Calculations on ZrPdCuSi2 in I-4m2 with r²SCAN yield a V_zz at the Zr nucleus of 2.15 ×10²¹ V/m², an EFG asymmetry parameter η at the Zr site of 0.00, a Zr quadrupolar coupling constant C_Q (absolute value) of 9.14 MHz, a highest pure quadrupole resonance frequency of zirconium of 2.74 MHz, a V_zz at the Pd nucleus of -0.90 ×10²¹ V/m² and an EFG asymmetry parameter η at the Pd site of 0.00.